Simulation summary

r2SCAN+U predicts that Fe3BaO6 (space group C2/m, no. 12) has a volume of 14.5 Å³ per atom.

r2SCAN+U predicts that TaNiBa2O6 (space group Fm-3m, no. 225) has a magnetic moment of 0.10 μB per atom.

r2SCAN+U gives Fe2BeO4 (space group Fd-3m, no. 227) a largest atomic moment of 3.99 μB, a magnetisation of 1.78 T and a lead of parallel spins over the best other order of 4 meV per magnetic atom.

r²SCAN gives CoBiO3 (space group R3, no. 146) a density of 9.05 g/cm³, an energy above competing phases of 92 meV/atom and a cohesive energy of 4.32 eV/atom.

r²SCAN gives SnNi5CeSi2 (space group Cmcm, no. 63) a density of 7.52 g/cm³, a cohesive energy of 4.98 eV/atom and a states at Fermi level of 0.53 per eV per atom.

r²SCAN predicts that AlWTi2 (space group Fm-3m, no. 225) has a magnetic moment of 0.00 μB per atom.

r2SCAN+U predicts that ScCoF6 (space group P-1, no. 2) has a density of 3.39 g/cm³ and an energy above competing phases of 13 meV/atom.

the learned potential PET-MAD, at its own relaxed structure and not DFT's gives TaReN3 (space group Pnma) a volume in a learned potential, at its own relaxed structure of 9.62 Å³ per atom, a formation energy in a learned potential, at its own relaxed structures of -0.528 eV per atom and an energy above rivals in a learned potential, at its own relaxed structures of 181 meV per atom.